{"compound": "FeNiO₂", "space_group": "P3m1", "system": "(0001) biaxial strain, ε∥ = -3.6%, ε⊥ = 0", "method": "DFT (PBE)", "remark": "doubtful", "DOS near EF (about ±0.4 eV) [states/eV per atom]": 0.953, "spin polarization near EF [%]": -44.92, "E_strained − E_unstrained [meV atom⁻¹]": 38.23}
{"compound": "Y₄MnFe₃Si₄", "space_group": "P-4m2", "method": "DFT (PBEsol)", "DOS near EF (about ±0.4 eV) [states/eV per atom]": 0.962, "spin polarization near EF [%]": -18.66, "largest on-site spin moment [μ_B]": 2.000}
{"compound": "Nb₂TiVS₈", "space_group": "Cm", "system": "(001) in-plane biaxial strain of +1%", "method": "DFT (PBEsol)", "DOS near EF (about ±0.4 eV) [states/eV per atom]": 0.475, "spin polarization near EF [%]": 18.04, "largest on-site spin moment [μ_B]": 0.768, "E_strained − E_unstrained [meV atom⁻¹]": 2.221, "mean in-plane stress σ∥ (positive = tensile) [GPa]": 1.649}
{"compound": "PtCu3Al8", "space_group": "C222", "system": "-1.5% biaxial strain in the (001) plane", "method": "DFT (PBEsol)", "DOS near EF (about ±0.4 eV) [states/eV per atom]": 0.345, "E_strained − E_unstrained [meV atom⁻¹]": 4.640, "mean in-plane stress σ∥ (positive = tensile) [GPa]": -3.479}
{"compound": "Mo₃C₂Si", "space_group": "P6₃/mmc", "method": "PW91", "DOS near EF (about ±0.4 eV) [states/eV per atom]": 0.674}
{"compound": "In4Al2Sb2PN3", "space_group": "Pm", "method": "DFT (PBEsol)", "remark": "doubtful", "DOS near EF (about ±0.4 eV) [states/eV per atom]": 0.148}
{"compound": "Nb₂TiVO₈", "space_group": "Cm", "system": "+1.5% uniaxial deformation along [001], cell otherwise fixed", "method": "DFT (PBE)", "DOS near EF (about ±0.4 eV) [states/eV per atom]": 0.399, "spin polarization near EF [%]": 53.26, "largest on-site spin moment [μ_B]": 1.717}
{"compound": "eta′-Cu₆Sn₅", "method": "DFT-LDA", "DOS near EF (about ±0.4 eV) [states/eV per atom]": 0.328}